{"formula": "tetragonal Hg2GeSiP4", "sg": "I-4", "xc": "PBEsol", "CBM effective mass [m_0]": 0.06}
{"formula": "LaYLu2O6", "sg": "Pmn21", "xc": "OFR2", "remark": "doubtful", "CBM effective mass [m_0]": 4.71}
{"formula": "ScAl4N5", "sg": "Immm", "xc": "r2SCAN+rVV10", "CBM effective mass [m_0]": 0.52}
{"formula": "trigonal ordered AlAs0.5Sb0.5", "sg": "P3m1", "xc": "LDA", "CBM effective mass [m_0]": 0.19}
{"formula": "MgLaCuAs2", "sg": "P3m1", "xc": "r2SCAN", "CBM effective mass [m_0]": 0.50}
{"formula": "orthorhombic CsRb2MgBr5", "sg": "Immm", "xc": "LDA", "CBM effective mass [m_0]": 0.34}
{"formula": "FeOCl-type ZrNCl", "xc": "HSE06+D3(BJ)", "remark": "doubtful", "CBM effective mass [m_0]": 0.53}
{"formula": "monoclinic Sr3MgC8", "sg": "Cm", "xc": "r2SCAN", "CBM effective mass [m_0]": 0.61}
{"formula": "orthorhombic CaGe2O5", "sg": "Pbam", "xc": "r2SCAN", "CBM effective mass [m_0]": 0.32}
{"formula": "trigonal ordered Mg0.5Hg0.5Te", "sg": "P3m1", "xc": "SCAN", "remark": "doubtful: the gap is so narrow that the bands may be inverted", "CBM effective mass [m_0]": 0.04}
{"formula": "ScSb3Se4Te2", "sg": "Cm", "xc": "rev-vdW-DF2", "CBM effective mass [m_0]": 0.21}
{"formula": "tetragonal Zn2SnSiAs4", "sg": "I-42m", "xc": "r2SCAN", "remark": "doubtful", "CBM effective mass [m_0]": 0.15}
{"formula": "Li2PbMnCl6", "sg": "R-3", "xc": "r2SCAN+rVV10", "CBM effective mass [m_0]": 1.14}
{"formula": "Ag4TaVP2O12", "sg": "Cm", "xc": "r2SCAN", "CBM effective mass [m_0]": 3.90}
{"formula": "monoclinic MgGa2Te4", "sg": "C2", "xc": "r2SCAN", "CBM effective mass [m_0]": 0.40}
{"formula": "orthorhombic Sn3ZnO4", "sg": "Amm2", "case": "2D sheet, thickness 1 layer", "xc": "r2SCAN", "remark": "doubtful", "CBM effective mass [m_0]": 0.92}
{"formula": "orthorhombic MgGa2SnN4", "sg": "Pmm2", "xc": "PBEsol", "CBM effective mass [m_0]": 0.11}
{"formula": "Ir2Sb2SeS", "sg": "P21", "xc": "PBEsol", "CBM effective mass [m_0]": 0.74}
{"formula": "trigonal CdHg2ZnS4", "sg": "P3m1", "xc": "r2SCAN", "CBM effective mass [m_0]": 0.08}
{"formula": "tetragonal CdHg2Zn2Se5", "sg": "I-4m2", "xc": "HISS", "CBM effective mass [m_0]": 0.09}
{"formula": "BaSrPbS4", "sg": "P21/m", "xc": "SCAN+rVV10", "CBM effective mass [m_0]": 0.55}
{"formula": "trigonal HgGaTeI", "sg": "P3m1", "case": "2D sheet, N = 3 layers", "xc": "HSE06+D3", "CBM effective mass [m_0]": 0.13}
{"formula": "monoclinic AgGaP2S6", "sg": "C2", "case": "2D sheet, thickness 1 layer", "xc": "LDA", "CBM effective mass [m_0]": 0.39}
{"formula": "CuCd2GaS4", "sg": "I-42m", "xc": "PBEsol", "CBM effective mass [m_0]": 0.10}